Calculated properties

r2SCAN on HSE06 geometries gives a palladium-for-indium substitution in bixbyite indium oxide (charge 0, spin 1/2, on the In site with 6 O at a mean 2.18 Å, about Ci symmetry, nucleus: In with 6 O at 2.14 to 2.24 Å, 3.35 Å from the atom with the most spin, mean of 2 alike, the higher in axial coupling's size of 2 such) (remark: rough, as it's sensitive to the k-mesh; the isotropic part lacks core polarization) an isotropic ¹¹⁵In hyperfine coupling a of -33.5 MHz and an axial ¹¹⁵In hyperfine coupling b (A∥ = a + 2b) of 1.22 MHz.